Computed values

| Formula | System | Theory | Remark | log10 of the reactive sticking probability at 300 °C, assuming no blocking by the layer |
|---|---|---|---|---|
| *N2H4 → *NH2NH + *H on CH2CHCHCH2*-precovered Mo(110), 1.8 CH2CHCHCH2* nm⁻² | surface cell area 1.12 nm² | harmonic transition-state theory on r2SCAN+rVV10//rev-vdW-DF2 | the same calculation in rev-vdW-DF2 missed its lab check on clean surfaces' barriers; the layer has a lower arrangement that the search missed; any barrier to entering the layer is left out | 0.0 |
| chd(ads) → cyclo[CH2CHCHCHCHCH](ads) + H(ads) on Cl-precovered Rh(111) (6.0 Cl per nm²) | 1.01 nm² cell, chd: 1,3-cyclohexadiene | harmonic transition-state theory on r2SCAN+rVV10//rev-vdW-DF2 | the same calculation in rev-vdW-DF2 missed its lab check on clean surfaces' barriers; the layer rearranges into a higher form than its reference, and a lower one may exist; any barrier to entering the layer is left out; the slab's lower magnetic state isn't used; may be too fast, as any rise to the separated fragments isn't counted | 0.0 |
| the reaction Ru(cymene)(chd)* → Ru(cyclo[C(CH(CH2)(CH3))CHCHC(CH3)CHCH])(chd)* + H* on Ru(10-15) precovered with 0.6 cymene per nm² | 1.69 nm² cell, chd: 1,3-cyclohexadiene, cymene: p-cymene | harmonic transition-state theory on rev-vdW-DF2 | this method missed its lab check on clean surfaces' barriers; the search may have missed a lower arrangement of the layer; may be too fast, as any rise to the separated fragments isn't counted | 0.0 |
| *CH3CH2OH → *CH3CHOH + *H on PF3*-precovered Ir(111), 2.9 PF3* nm⁻² | surface cell area 1.03 nm² | harmonic transition-state theory on r2SCAN+rVV10//rev-vdW-DF2 | the same calculation in rev-vdW-DF2 missed its lab check on clean surfaces' barriers; any barrier to entering the layer is left out | -0.4 |